Calculated properties

According to rev-vdW-DF2//r2SCAN+rVV10, the reaction Hf(OiPr)4 → Hf(OiPr)3* + OiPr* (Hf(OiPr)4 = tetraisopropoxohafnium) at a full inhibitor layer of acetic acid (bound by AcOH → C2H3O2* + ½ H2; 6.7 per nm²) on Cu(111) (clean surface) (cell footprint 1.48 nm²) (remark: not checked against measurements; a higher saddle may lie on the way; a surface atom is drawn up, over an unknown barrier; from a constrained structure, not a true saddle; the inhibitors move aside, over an unknown barrier) has an apparent barrier (transition state vs. separated reactants) of 1.88 eV, an activation energy Ea referenced to the adsorbed state of 2.55 eV and a shift of the transition-state energy by the inhibitor, inhibited less uninhibited surface, each at its best site of 2.67 eV.
According to transition-state theory on r2SCAN+rVV10, RuO4 adsorbed on W(110) with a (2×1) overlayer of 0.5 ML O in threefold hollow sites (1.13 nm² supercell, gas pressure 10 Pa) (remark: not checked against measurements; a bond of the adsorbed molecule is much longer than in the gas; includes a rearrangement of the surface) has a log₁₀ of the equilibrium fractional surface coverage of the undissociated molecule at 250 °C, reactions excluded of 0.0.
At the transition-state theory on optB88-vdW//r2SCAN+rVV10 level, the reaction O-H* + Ru(EtCp)2 → O-Ru(EtCp)* + EtCpH (Ru(EtCp)2 = bis(ethylcyclopentadienyl)ruthenium) at a full inhibitor layer of (dimethylamino)dimethyl(3,3,3-trifluoropropyl)silane (bound by SiMe2(C2H4CF3)(NMe2) + H* → SiC5H10F3* + C2H7N; 2.1 per nm²), less one molecule per cell, on amorphous SiO2 surface bearing 4.1 OH groups per nm² (1.45 nm² supercell, gas pressure 10 Pa) (remark: not checked against measurements; from a constrained structure, not a true saddle; one patch of a glass that a learned potential made; the slab has a lower form; with estimated vibrations) shows a log10 of the net turnover frequency in s⁻¹ at 150 °C, neglecting competing reactions of -17.7, a log10 of the net turnover frequency in s⁻¹ at 250 °C, neglecting competing reactions of -13.3 and a log10 of the net turnover frequency in s⁻¹ at 350 °C, neglecting competing reactions of -11.6.
At the transition-state theory on rev-vdW-DF2//r2SCAN+rVV10 level, tetrakis(dimethylamido)hafnium adsorbed on a full inhibitor layer of aniline (bound by aniline → C6H6N* + H*; 1.7 per nm²), less one molecule per cell, on bare amorphous HfO2 substrate (1.19 nm² supercell, gas pressure 10 Pa) (remark: not checked against measurements; one patch of a glass that a learned potential made; the reference layer relaxed to a lower form; with estimated vibrations) shows a log₁₀ of the equilibrium fractional surface coverage of the undissociated molecule at 250 °C, reactions excluded of 0.0.
According to RPBE//r2SCAN+rVV10, H2 adsorbed on TiN(111) with 1 ML of O in the next N positions and H on 1/3 of the O, holding the O-WCl4* left by O-H* + WCl5 → O-WCl4* + HCl (cell footprint 0.93 nm²) (remark: not checked against measurements; the precursor's own reaction is doubtful) has a molecular E_ads, negative for exothermic adsorption of 0.32 eV.
According to r2SCAN+rVV10, the reaction [C4H10O3Si]H* + HfCp(NMe2)3 → [C4H10O3Si]Hf(C5H5)(NMe2)2* + HNMe2 (HfCp(NMe2)3 = (cyclopentadienyl)tris(dimethylamido)hafnium) at a full inhibitor layer of butyltrihydroxysilane (bound by Si(nBu)(OH)3 → SiC4H11O3* + ½ H2; 5.1 per nm²), less one molecule per cell, on Ru(0001) (clean surface) (cell footprint 1.57 nm²) (remark: an unconfirmed saddle; the reference layer relaxed to a lower form) has a TS bond length of the reacting H–N pair of 1.07 Å, a TS bond length of the reacting Hf–O pair of 3.09 Å, a TS bond length of the reacting O–H pair of 1.61 Å and a TS bond length of the reacting Hf–N pair of 2.25 Å.